formula; space group; system; theory; remark; result; measured
InNb2N3; P-6m2, No. 187; NSP calculation; r2SCAN meta-GGA; -; "density 7.38 g/cc; cohesive energy (E_coh) 5.69 eV atom⁻¹; DOS at E_F 0.658 per eV per atom"; -
SnRu2Se4; P1; -; r2SCAN+rVV10; the magnetic order is undecided; magnetization M 0.00 μB per atom; -
Rb2Cr2Te2S; P2/m; -; r2SCAN+rVV10; -; atomic volume 29.3 Å3/atom; -
GaTi3O6; P1, No. 1; -; r2SCAN+U; -; "density 4.22 g/cc; E_hull (compound itself excluded from the hull) 59 meV atom⁻¹"; -
WCu3; P-1; -; r2SCAN meta-GGA; -; atomic volume 12.6 Å3/atom; -
Dy2Mn3Co7; P-3m1; -; r2SCAN meta-GGA; "4f moments left out; the magnetic order is undecided"; magnetization M 1.84 μB per atom; -
Cu5V2O9; P-6m2, No. 187; -; r2SCAN+U, by a search for non-collinear orders; -; net magnetic moment (non-collinear calculation) 0.00 μB per formula unit; -
P2O5(100) surface; Pnma, No. 62; -; r2SCAN+rVV10; -; VBM depth below vacuum 9.91 eV; -
Hg2SnS4; P-42m, No. 111; -; r2SCAN+rVV10; -; atomic volume 25.6 Å3/atom; -
SrB2O3(OH)2; P21; no spin; r2SCAN+rVV10; -; atomic volume 8.6 Å3/atom; -
LiSc3Ga2H4; P4/mmm; -; r2SCAN meta-GGA; -; atomic volume 12.2 Å3/atom; -
Ti2NiB3; Pmmm, No. 47; -; r2SCAN meta-GGA; -; magnetization M 0.00 μB per atom; -
TiAu4; Pnma, No. 62; -; r2SCAN meta-GGA; -; atomic volume 17.0 Å3/atom; -
KAlSi(001) surface; P4/nmm, No. 129; -; r2SCAN meta-GGA; -; specific surface energy 0.10 J/m^2; -
MnRhAuAl2; I4mm; -; r2SCAN meta-GGA; -; magnetization M 0.00 μB per atom; -
Pd3Te; I-4; -; r2SCAN+DMFT at 600 K with a fixed double counting, paramagnetic; -; "band gap of the paramagnetic state from DMFT 0.0 eV; DMFT mass enhancement 1/Z 1.04; DMFT-calculated electronic heat capacity coefficient per f.u. 3.4 mJ/(mol K²); maximum root-mean-square z component of the instantaneous local moment in DMFT 0.65 μB; largest long-time local moment (z component, paramagnetic DMFT) 0.02 μB"; Pd3Te (phase not stated): band gap = 0 eV (a metal, no gap)
MnGeSi2N5; Cm, No. 8; -; r2SCAN meta-GGA; -; atomic volume 11.6 Å3/atom; -
Cu2FeAlSe4; I-42m; -; r2SCAN meta-GGA; -; "largest atomic magnetic moment 3.54 μB; volume magnetization μ_0M 0.00 T; E(lowest non-FM order) − E(FM) -78 meV per magnetic atom"; -
FeCuC; P-3m1, No. 164; -; r2SCAN meta-GGA; the magnetic order is undecided; magnetization M 0.91 μB per atom; -
Fe4Co3Ni(001) surface; P2/m, No. 10; -; r2SCAN meta-GGA; -; work function Φ 4.77 eV; -
ZrV2O5; Cc, No. 9; transition: Néel; r2SCAN+U fit to orders; -; paramagnetic Curie temperature θ_p by total-energy mapping of magnetic orders 69 K; -
Sc2FeCoRu2Sb2; P-4m2, No. 115; -; r2SCAN meta-GGA; -; atomic volume 15.4 Å3/atom; -
Fe3Co4Sb; P4/mmm; -; r2SCAN meta-GGA; -; ΔE_f -0.08 eV atom⁻¹; -
Cu2HgRuSe4; P21; -; r2SCAN+rVV10; -; atomic volume 19.2 Å3/atom; -
BaPd3Si5; Pmmn, No. 59; -; r2SCAN meta-GGA; -; magnetization M 0.00 μB per atom; -
SmCrS3; Pnma, No. 62; -; r2SCAN meta-GGA; 4f moments left out; magnetization M 0.00 μB per atom; -
LiMgH3; R-3, No. 148; -; r2SCAN meta-GGA; -; magnetization M 0.00 μB per atom; -
La2BN3; Cmcm, No. 63; -; the learned potential PET-MAD, at its own relaxed structure and not DFT's; -; "volume after relaxation with a machine learning potential 13.98 Å3/atom; formation energy ΔE_f with structures relaxed and evaluated by a machine-learned interatomic potential -1.491 eV atom⁻¹; MLIP energy above competing phases (MLIP-relaxed structures) 95 meV atom⁻¹"; -
Mn3Ir5; Cmmm, No. 65; -; r2SCAN meta-GGA; -; "magnetic polarization (J = μ_0M) from r2SCAN 0.22 T; μ0H_a (r2SCAN, self-consistent) 46.1 T; theoretical limit of the maximum energy product (self-consistent r2SCAN) 10 kJ/m³; magnetic hardness parameter κ (self-consistent r2SCAN) 10.25"; -
Fe5O8; C2/m; -; r2SCAN+U; -; bulk modulus K 162 GPa; -
KClO3 phase II; R3m, No. 160; -; r2SCAN meta-GGA; -; ε_∞ (r2SCAN) 2.37; -
Be4SnS4; I4/m; -; r2SCAN+rVV10; -; atomic volume 15.8 Å3/atom; -